First-principles data

Task: estimate the Boltzmann equation in PET-MAD, on a structure that the potential relaxed and DFT didn't result for AgCu5O3 (P-3m1) (temperature: 300).
Answer: proportion of lattice thermal conductivity due to interband phonon tunnelling at room temperature (Boltzmann transport, machine-learned interatomic potential) 17.32 %, MLIP-BTE ratio of four-phonon to total scattering for heat-conducting modes at room temperature 15.9 %, phonon mean free path at which the normalized cumulative κ_L reaches 0.5 (BTE with an MLFF, T = 300 K) 3.3 nm, lattice thermal conductivity along the a axis at room temperature from the Boltzmann transport equation with a machine learning interatomic potential 1.58 W/(m K), lattice contribution to the thermal conductivity along b at room temperature (Boltzmann transport, ML interatomic potential) 1.58 W/(m K) and κ_ph ∥ c (300 K, BTE, ML potential) 1.96 W/(m K)

Q: What does Boltzmann equation in PET-MAD, on a structure that the potential relaxed and DFT didn't give for AgCuIn2Te4 (I-4) (temperature: 300)?
A: The proportion of lattice thermal conductivity due to interband phonon tunnelling at room temperature (Boltzmann transport, machine-learned interatomic potential) is 2.26 %, the MLIP-BTE ratio of four-phonon to total scattering for heat-conducting modes at room temperature is 18.8 %, the phonon mean free path at which the normalized cumulative κ_L reaches 0.5 (BTE with an MLFF, T = 300 K) is 116.5 nm, the lattice thermal conductivity along the a axis at room temperature from the Boltzmann transport equation with a machine learning interatomic potential is 3.56 W/(m K), the lattice contribution to the thermal conductivity along b at room temperature (Boltzmann transport, ML interatomic potential) is 3.56 W/(m K) and the κ_ph ∥ c (300 K, BTE, ML potential) is 3.42 W/(m K).

Q: What does Boltzmann equation in PET-MAD, on a structure that the potential relaxed and DFT didn't give for Pb3CdP8N16 (Pm) (temperature: 300)?
A: The proportion of lattice thermal conductivity due to interband phonon tunnelling at room temperature (Boltzmann transport, machine-learned interatomic potential) is 5.91 %, the MLIP-BTE ratio of four-phonon to total scattering for heat-conducting modes at room temperature is 5.3 %, the phonon mean free path at which the normalized cumulative κ_L reaches 0.5 (BTE with an MLFF, T = 300 K) is 44.8 nm, the lattice thermal conductivity along the a axis at room temperature from the Boltzmann transport equation with a machine learning interatomic potential is 11.51 W/(m K), the lattice contribution to the thermal conductivity along b at room temperature (Boltzmann transport, ML interatomic potential) is 8.20 W/(m K) and the κ_ph ∥ c (300 K, BTE, ML potential) is 6.41 W/(m K).

Task: estimate the Boltzmann equation in PET-MAD, on a structure that the potential relaxed and DFT didn't result for MgAl2O4 (Fd-3m) (temperature: 300).
Answer: proportion of lattice thermal conductivity due to interband phonon tunnelling at room temperature (Boltzmann transport, machine-learned interatomic potential) 3.38 %, MLIP-BTE ratio of four-phonon to total scattering for heat-conducting modes at room temperature 2.2 %, phonon mean free path at which the normalized cumulative κ_L reaches 0.5 (BTE with an MLFF, T = 300 K) 69.8 nm, lattice thermal conductivity along the a axis at room temperature from the Boltzmann transport equation with a machine learning interatomic potential 33.72 W/(m K), lattice contribution to the thermal conductivity along b at room temperature (Boltzmann transport, ML interatomic potential) 33.72 W/(m K) and κ_ph ∥ c (300 K, BTE, ML potential) 33.72 W/(m K)
Experiment gives it a thermal conductivity of 15 W/(m K) (ceramic) and a thermal conductivity of 14.6 W/(m K) (spinel, 300 K).

Q: What does Boltzmann equation in PET-MAD, on a structure that the potential relaxed and DFT didn't give for MgGa2GeN4 (I-42m) (temperature: 300)?
A: The proportion of lattice thermal conductivity due to interband phonon tunnelling at room temperature (Boltzmann transport, machine-learned interatomic potential) is 0.24 %, the MLIP-BTE ratio of four-phonon to total scattering for heat-conducting modes at room temperature is 2.3 %, the phonon mean free path at which the normalized cumulative κ_L reaches 0.5 (BTE with an MLFF, T = 300 K) is 315.4 nm, the lattice thermal conductivity along the a axis at room temperature from the Boltzmann transport equation with a machine learning interatomic potential is 87.24 W/(m K), the lattice contribution to the thermal conductivity along b at room temperature (Boltzmann transport, ML interatomic potential) is 87.24 W/(m K) and the κ_ph ∥ c (300 K, BTE, ML potential) is 85.45 W/(m K).

Q: What does Boltzmann equation in PET-MAD, on a structure that the potential relaxed and DFT didn't give for Ag2ZnSnTe4 (I-4) (temperature: 300)?
A: The proportion of lattice thermal conductivity due to interband phonon tunnelling at room temperature (Boltzmann transport, machine-learned interatomic potential) is 3.95 %, the MLIP-BTE ratio of four-phonon to total scattering for heat-conducting modes at room temperature is 20.9 %, the phonon mean free path at which the normalized cumulative κ_L reaches 0.5 (BTE with an MLFF, T = 300 K) is 96.2 nm, the lattice thermal conductivity along the a axis at room temperature from the Boltzmann transport equation with a machine learning interatomic potential is 1.94 W/(m K), the lattice contribution to the thermal conductivity along b at room temperature (Boltzmann transport, ML interatomic potential) is 1.94 W/(m K) and the κ_ph ∥ c (300 K, BTE, ML potential) is 1.91 W/(m K).

Q: What does Boltzmann equation in PET-MAD, on a structure that the potential relaxed and DFT didn't give for CaTiB2O6 (R-3) (temperature: 300)?
A: The proportion of lattice thermal conductivity due to interband phonon tunnelling at room temperature (Boltzmann transport, machine-learned interatomic potential) is 4.72 %, the MLIP-BTE ratio of four-phonon to total scattering for heat-conducting modes at room temperature is 5.1 %, the phonon mean free path at which the normalized cumulative κ_L reaches 0.5 (BTE with an MLFF, T = 300 K) is 19.0 nm, the lattice thermal conductivity along the a axis at room temperature from the Boltzmann transport equation with a machine learning interatomic potential is 9.71 W/(m K), the lattice contribution to the thermal conductivity along b at room temperature (Boltzmann transport, ML interatomic potential) is 9.71 W/(m K) and the κ_ph ∥ c (300 K, BTE, ML potential) is 6.36 W/(m K).

Task: estimate the Boltzmann equation in PET-MAD, on a structure that the potential relaxed and DFT didn't result for LuBO3 (R-3c) (temperature: 300, grain: 20).
Answer: proportion of lattice thermal conductivity due to interband phonon tunnelling at room temperature (Boltzmann transport, machine-learned interatomic potential) 4.00 %, MLIP-BTE ratio of four-phonon to total scattering for heat-conducting modes at room temperature 6.0 %, phonon mean free path at which the normalized cumulative κ_L reaches 0.5 (BTE with an MLFF, T = 300 K) 29.4 nm, lattice thermal conductivity along the a axis at room temperature from the Boltzmann transport equation with a machine learning interatomic potential 6.85 W/(m K), lattice contribution to the thermal conductivity along b at room temperature (Boltzmann transport, ML interatomic potential) 6.85 W/(m K) and κ_ph ∥ c (300 K, BTE, ML potential) 7.91 W/(m K)

Q: What does Boltzmann equation in PET-MAD, on a structure that the potential relaxed and DFT didn't give for ZnWN2 (P63mc) (temperature: 300)?
A: The proportion of lattice thermal conductivity due to interband phonon tunnelling at room temperature (Boltzmann transport, machine-learned interatomic potential) is 0.19 %, the MLIP-BTE ratio of four-phonon to total scattering for heat-conducting modes at room temperature is 9.8 %, the phonon mean free path at which the normalized cumulative κ_L reaches 0.5 (BTE with an MLFF, T = 300 K) is 73.2 nm, the lattice thermal conductivity along the a axis at room temperature from the Boltzmann transport equation with a machine learning interatomic potential is 53.05 W/(m K), the lattice contribution to the thermal conductivity along b at room temperature (Boltzmann transport, ML interatomic potential) is 53.05 W/(m K) and the κ_ph ∥ c (300 K, BTE, ML potential) is 16.69 W/(m K).

Task: estimate the Boltzmann equation in PET-MAD, on a structure that the potential relaxed and DFT didn't result for CsZn2ScO4 (P63/mmc) (temperature: 300).
Answer: proportion of lattice thermal conductivity due to interband phonon tunnelling at room temperature (Boltzmann transport, machine-learned interatomic potential) 2.90 %, MLIP-BTE ratio of four-phonon to total scattering for heat-conducting modes at room temperature 8.3 %, phonon mean free path at which the normalized cumulative κ_L reaches 0.5 (BTE with an MLFF, T = 300 K) 21.7 nm, lattice thermal conductivity along the a axis at room temperature from the Boltzmann transport equation with a machine learning interatomic potential 9.29 W/(m K), lattice contribution to the thermal conductivity along b at room temperature (Boltzmann transport, ML interatomic potential) 9.29 W/(m K) and κ_ph ∥ c (300 K, BTE, ML potential) 7.93 W/(m K)

Task: estimate the Boltzmann equation in PET-OMat, on a structure that the potential relaxed and DFT didn't result for ordered Rb0.5K0.5GdS2 (R-3m) (temperature: 300).
Answer: proportion of lattice thermal conductivity due to interband phonon tunnelling at room temperature (Boltzmann transport, machine-learned interatomic potential) 3.39 %, MLIP-BTE ratio of four-phonon to total scattering for heat-conducting modes at room temperature 10.0 %, phonon mean free path at which the normalized cumulative κ_L reaches 0.5 (BTE with an MLFF, T = 300 K) 17.7 nm, lattice thermal conductivity along the a axis at room temperature from the Boltzmann transport equation with a machine learning interatomic potential 3.53 W/(m K), lattice contribution to the thermal conductivity along b at room temperature (Boltzmann transport, ML interatomic potential) 3.53 W/(m K) and κ_ph ∥ c (300 K, BTE, ML potential) 1.36 W/(m K)

Task: estimate the Boltzmann equation in PET-MAD, on a structure that the potential relaxed and DFT didn't result for AlNb3O6 (P6322) (temperature: 300).
Answer: proportion of lattice thermal conductivity due to interband phonon tunnelling at room temperature (Boltzmann transport, machine-learned interatomic potential) 1.74 %, MLIP-BTE ratio of four-phonon to total scattering for heat-conducting modes at room temperature 1.6 %, phonon mean free path at which the normalized cumulative κ_L reaches 0.5 (BTE with an MLFF, T = 300 K) 51.3 nm, lattice thermal conductivity along the a axis at room temperature from the Boltzmann transport equation with a machine learning interatomic potential 26.60 W/(m K), lattice contribution to the thermal conductivity along b at room temperature (Boltzmann transport, ML interatomic potential) 26.60 W/(m K) and κ_ph ∥ c (300 K, BTE, ML potential) 12.92 W/(m K)

Q: What does Boltzmann equation in PET-MAD, on a structure that the potential relaxed and DFT didn't give for Zn2W3O8 (P63mc) (temperature: 300, grain: 50)?
A: The proportion of lattice thermal conductivity due to interband phonon tunnelling at room temperature (Boltzmann transport, machine-learned interatomic potential) is 1.62 %, the MLIP-BTE ratio of four-phonon to total scattering for heat-conducting modes at room temperature is 6.0 %, the phonon mean free path at which the normalized cumulative κ_L reaches 0.5 (BTE with an MLFF, T = 300 K) is 75.2 nm, the lattice thermal conductivity along the a axis at room temperature from the Boltzmann transport equation with a machine learning interatomic potential is 14.66 W/(m K), the lattice contribution to the thermal conductivity along b at room temperature (Boltzmann transport, ML interatomic potential) is 14.66 W/(m K) and the κ_ph ∥ c (300 K, BTE, ML potential) is 6.90 W/(m K).

Task: estimate the Boltzmann equation in PET-MAD, on a structure that the potential relaxed and DFT didn't result for CuGaTe2 (I-42d) (temperature: 300).
Answer: proportion of lattice thermal conductivity due to interband phonon tunnelling at room temperature (Boltzmann transport, machine-learned interatomic potential) 1.12 %, MLIP-BTE ratio of four-phonon to total scattering for heat-conducting modes at room temperature 15.3 %, phonon mean free path at which the normalized cumulative κ_L reaches 0.5 (BTE with an MLFF, T = 300 K) 190.8 nm, lattice thermal conductivity along the a axis at room temperature from the Boltzmann transport equation with a machine learning interatomic potential 12.25 W/(m K), lattice contribution to the thermal conductivity along b at room temperature (Boltzmann transport, ML interatomic potential) 12.25 W/(m K) and κ_ph ∥ c (300 K, BTE, ML potential) 12.14 W/(m K)
In experiments on it, the thermal conductivity is 0.064 W/(cm K) (chalcopyrite).

Task: estimate the Boltzmann equation in PET-MAD, on a structure that the potential relaxed and DFT didn't result for CdHfN2 (R-3m) (temperature: 300).
Answer: proportion of lattice thermal conductivity due to interband phonon tunnelling at room temperature (Boltzmann transport, machine-learned interatomic potential) 2.94 %, MLIP-BTE ratio of four-phonon to total scattering for heat-conducting modes at room temperature 8.6 %, phonon mean free path at which the normalized cumulative κ_L reaches 0.5 (BTE with an MLFF, T = 300 K) 19.3 nm, lattice thermal conductivity along the a axis at room temperature from the Boltzmann transport equation with a machine learning interatomic potential 11.48 W/(m K), lattice contribution to the thermal conductivity along b at room temperature (Boltzmann transport, ML interatomic potential) 11.48 W/(m K) and κ_ph ∥ c (300 K, BTE, ML potential) 5.94 W/(m K)

Task: estimate the Boltzmann equation in PET-MAD, on a structure that the potential relaxed and DFT didn't result for Pb2SnO4 (Pbam) (temperature: 300).
Answer: proportion of lattice thermal conductivity due to interband phonon tunnelling at room temperature (Boltzmann transport, machine-learned interatomic potential) 10.43 %, MLIP-BTE ratio of four-phonon to total scattering for heat-conducting modes at room temperature 14.8 %, phonon mean free path at which the normalized cumulative κ_L reaches 0.5 (BTE with an MLFF, T = 300 K) 18.4 nm, lattice thermal conductivity along the a axis at room temperature from the Boltzmann transport equation with a machine learning interatomic potential 2.07 W/(m K), lattice contribution to the thermal conductivity along b at room temperature (Boltzmann transport, ML interatomic potential) 2.03 W/(m K) and κ_ph ∥ c (300 K, BTE, ML potential) 2.91 W/(m K)

Q: What does Boltzmann equation in PET-MAD, on a structure that the potential relaxed and DFT didn't give for BaHgAuAlTe4 (P31) (temperature: 300)?
A: The proportion of lattice thermal conductivity due to interband phonon tunnelling at room temperature (Boltzmann transport, machine-learned interatomic potential) is 31.00 %, the MLIP-BTE ratio of four-phonon to total scattering for heat-conducting modes at room temperature is 17.0 %, the phonon mean free path at which the normalized cumulative κ_L reaches 0.5 (BTE with an MLFF, T = 300 K) is 15.0 nm, the lattice thermal conductivity along the a axis at room temperature from the Boltzmann transport equation with a machine learning interatomic potential is 0.36 W/(m K), the lattice contribution to the thermal conductivity along b at room temperature (Boltzmann transport, ML interatomic potential) is 0.36 W/(m K) and the κ_ph ∥ c (300 K, BTE, ML potential) is 0.24 W/(m K).

Task: estimate the Boltzmann equation in PET-OMat, on a structure that the potential relaxed and DFT didn't result for GaSClO4 (C2/c) (temperature: 300).
Answer: proportion of lattice thermal conductivity due to interband phonon tunnelling at room temperature (Boltzmann transport, machine-learned interatomic potential) 20.37 %, MLIP-BTE ratio of four-phonon to total scattering for heat-conducting modes at room temperature 29.3 %, phonon mean free path at which the normalized cumulative κ_L reaches 0.5 (BTE with an MLFF, T = 300 K) 5.6 nm, lattice thermal conductivity along the a axis at room temperature from the Boltzmann transport equation with a machine learning interatomic potential 2.17 W/(m K), lattice contribution to the thermal conductivity along b at room temperature (Boltzmann transport, ML interatomic potential) 1.26 W/(m K) and κ_ph ∥ c (300 K, BTE, ML potential) 1.77 W/(m K)

Task: estimate the Boltzmann equation in PET-MAD, on a structure that the potential relaxed and DFT didn't result for CuAu-ordered Ga0.5Al0.5As (temperature: 300).
Answer: proportion of lattice thermal conductivity due to interband phonon tunnelling at room temperature (Boltzmann transport, machine-learned interatomic potential) 0.07 %, MLIP-BTE ratio of four-phonon to total scattering for heat-conducting modes at room temperature 11.7 %, phonon mean free path at which the normalized cumulative κ_L reaches 0.5 (BTE with an MLFF, T = 300 K) 217.1 nm, lattice thermal conductivity along the a axis at room temperature from the Boltzmann transport equation with a machine learning interatomic potential 41.26 W/(m K), lattice contribution to the thermal conductivity along b at room temperature (Boltzmann transport, ML interatomic potential) 41.26 W/(m K) and κ_ph ∥ c (300 K, BTE, ML potential) 36.99 W/(m K)
As measured, Ga0.5Al0.5As (alloy, F-43m) has a thermal conductivity of 11 W/(m K) (alloy).

Task: estimate the Boltzmann equation in PET-MAD, on a structure that the potential relaxed and DFT didn't result for ZnGa2SnN4 (I-42m) (temperature: 300).
Answer: proportion of lattice thermal conductivity due to interband phonon tunnelling at room temperature (Boltzmann transport, machine-learned interatomic potential) 0.14 %, MLIP-BTE ratio of four-phonon to total scattering for heat-conducting modes at room temperature 4.7 %, phonon mean free path at which the normalized cumulative κ_L reaches 0.5 (BTE with an MLFF, T = 300 K) 241.6 nm, lattice thermal conductivity along the a axis at room temperature from the Boltzmann transport equation with a machine learning interatomic potential 72.62 W/(m K), lattice contribution to the thermal conductivity along b at room temperature (Boltzmann transport, ML interatomic potential) 72.62 W/(m K) and κ_ph ∥ c (300 K, BTE, ML potential) 69.22 W/(m K)

Task: estimate the Boltzmann equation in PET-MAD, on a structure that the potential relaxed and DFT didn't result for MgZn2As2 (P42/nmc) (temperature: 300).
Answer: proportion of lattice thermal conductivity due to interband phonon tunnelling at room temperature (Boltzmann transport, machine-learned interatomic potential) 35.08 %, MLIP-BTE ratio of four-phonon to total scattering for heat-conducting modes at room temperature 17.2 %, phonon mean free path at which the normalized cumulative κ_L reaches 0.5 (BTE with an MLFF, T = 300 K) 12.8 nm, lattice thermal conductivity along the a axis at room temperature from the Boltzmann transport equation with a machine learning interatomic potential 0.98 W/(m K), lattice contribution to the thermal conductivity along b at room temperature (Boltzmann transport, ML interatomic potential) 0.98 W/(m K) and κ_ph ∥ c (300 K, BTE, ML potential) 0.85 W/(m K)

Q: What does Boltzmann equation in PET-MAD, on a structure that the potential relaxed and DFT didn't give for Ba4Zn4Sn19 (I-43m) (temperature: 300)?
A: The proportion of lattice thermal conductivity due to interband phonon tunnelling at room temperature (Boltzmann transport, machine-learned interatomic potential) is 51.00 %, the MLIP-BTE ratio of four-phonon to total scattering for heat-conducting modes at room temperature is 25.0 %, the phonon mean free path at which the normalized cumulative κ_L reaches 0.5 (BTE with an MLFF, T = 300 K) is 1.9 nm, the lattice thermal conductivity along the a axis at room temperature from the Boltzmann transport equation with a machine learning interatomic potential is 0.28 W/(m K), the lattice contribution to the thermal conductivity along b at room temperature (Boltzmann transport, ML interatomic potential) is 0.28 W/(m K) and the κ_ph ∥ c (300 K, BTE, ML potential) is 0.28 W/(m K).

Task: estimate the Boltzmann equation in PET-MAD, on a structure that the potential relaxed and DFT didn't result for MgRh2TiO6 (R3) (temperature: 300).
Answer: proportion of lattice thermal conductivity due to interband phonon tunnelling at room temperature (Boltzmann transport, machine-learned interatomic potential) 1.82 %, MLIP-BTE ratio of four-phonon to total scattering for heat-conducting modes at room temperature 3.4 %, phonon mean free path at which the normalized cumulative κ_L reaches 0.5 (BTE with an MLFF, T = 300 K) 69.6 nm, lattice thermal conductivity along the a axis at room temperature from the Boltzmann transport equation with a machine learning interatomic potential 14.96 W/(m K), lattice contribution to the thermal conductivity along b at room temperature (Boltzmann transport, ML interatomic potential) 14.96 W/(m K) and κ_ph ∥ c (300 K, BTE, ML potential) 17.62 W/(m K)

Q: What does Boltzmann equation in PET-MAD, on a structure that the potential relaxed and DFT didn't give for GeNb2TeO10 (P1) (temperature: 300)?
A: The proportion of lattice thermal conductivity due to interband phonon tunnelling at room temperature (Boltzmann transport, machine-learned interatomic potential) is 3.00 %, the MLIP-BTE ratio of four-phonon to total scattering for heat-conducting modes at room temperature is 3.0 %, the phonon mean free path at which the normalized cumulative κ_L reaches 0.5 (BTE with an MLFF, T = 300 K) is 44.1 nm, the lattice thermal conductivity along the a axis at room temperature from the Boltzmann transport equation with a machine learning interatomic potential is 9.40 W/(m K), the lattice contribution to the thermal conductivity along b at room temperature (Boltzmann transport, ML interatomic potential) is 12.43 W/(m K) and the κ_ph ∥ c (300 K, BTE, ML potential) is 7.37 W/(m K).